| compound | case | method | remark | segregation energy relative to the film midplane, with E$_{seg}$ < 0 meaning segregation is favourable [eV per Nd] |
|---|---|---|---|---|
| freestanding (100)-oriented Hf$_{0.5}$Zr$_{0.5}$O$_{2}$ thin film 6 cation layers thick, cut from the ferroelectric orthorhombic Pca2_1 phase | polar axis c, Hf and Zr in alternate planes, 1×2 cell, bare, doped with 2 Nd for Hf and 1 O vacancy per 51 Å² cell, dopants in the second cation layer at the face with the lower vacuum level before doping | r²SCAN+rVV10 | this method missed its lab check; the doped film is only metastable; the doped film is only metastable with the dopants in the middle | -0.042 |